Mg-Cu compound Mg2Cu in Fm-3m, lattice fixed to that of Mg2Ni by DFT (r2SCAN) (remark: without LO-TO splitting) -> ω_max(Γ) 277 cm^-1
C4H7BrINS2 in Cc, uniaxial ε_[100] = -4.5%, ε⊥ = 0 by rVV10 (remark: doubtful) -> effective mass of electrons 7.88 m_e
In6GaAlN6Sb2 in Cm by DFT-PBEsol -> volume 17.7 Å³ per atom
RhAgNiAl5 in P3m1, at 2 GPa by DFT-PBEsol -> volume 14.8 Å³ per atom